DFT results

Compound & Space group & System & Functional & Remark & Result \\
\hline
Mg2CdZn3S6 & P3m1 & - & MACE-MPA-0 (machine-learned potential) & - & lowest optical phonon at the zone centre (negative if imaginary) -48.99 cm⁻¹ \\
cubic Cu2Si & Fm-3m, #225 & - & r2SCAN meta-GGA & - & density 6.263 g/cm³; mean distance to the nearest neighbour 2.373 Å; lattice constant a 5.480 Å; mean distance from the Si site to its 8 nearest neighbours 2.373 Å \\
cubic HfZr3CN3 & Pm-3m, #221 & - & PET-OMAD-S (machine-learned potential) & - & lowest optical phonon at the zone centre (negative if imaginary) 156.9 cm⁻¹ \\
Al5Ge & Cmmm & - & DFT (PBEsol) & - & lowest optical phonon at the zone centre (negative if imaginary) 60.34 cm⁻¹; electron-phonon coupling constant λ 0.761; electrons' mean free path at 300 K 9.801 nm \\
triclinic CsHgBiBr3Cl3 & P1, #1 & - & HSE06 hybrid DFT & - & calculated band gap 3.8 eV \\
triclinic VZr2Se3S3 & P1, #1 & - & r2SCAN+D3(BJ) & - & density of states within about 0.4 eV of the Fermi level 0.308 states/eV per atom; spin polarisation near the Fermi level 77.90 %; highest zone-centre vibration of the computed cell 334.6 cm⁻¹; largest spin moment on one atom 1.174 μB; energy of mixing from VZr2S6 and VZr2Se6 in the P-31m structure -1.689 meV/atom \\
tetragonal ordered Ta1.5Nb0.5VC3 & P4mm, #99 & - & r2SCAN+SOC & - & volume 11 Å³ per atom \\
trigonal W2TiSi2C5 & P3m1, #156 & - & r2SCAN+SOC & - & formation energy 0.1 eV per atom \\
monoclinic ordered In0.5Ga0.25Al0.25P & Pm, #6 & uniaxially strained by -1% along [010] & DFT (PBEsol) & without LO-TO splitting & highest zone-center phonon 419 cm⁻¹ \\
tetragonal SrCuNiP2 & I-4m2, #119 & - & HSE06 hybrid DFT & - & volume 16 Å³ per atom \\
tetragonal ordered In0.2Al0.8Sb & I-4, #82 & - & DFT (PBEsol) & doubtful & static dielectric constant 14 \\
monoclinic PoTeSe4 & P2/m, #10 & applied [100]–[010] shear of +3.6% & rVV10 & - & lowest optical phonon at the zone centre (negative if imaginary) 16.01 cm⁻¹ \\